DFT results

With DFT-LDA, we obtain for rhombohedral Co3Au3Sn2 (space group R3m, rhombohedral) (P = 6 GPa) a calculated band gap of 0.0 eV.
Calculations on Ga2AlPAs2 (space group P3m1) (-1% biaxial strain in the (0001) plane) with HSE06@PBE yield a calculated band gap of 1.6 eV.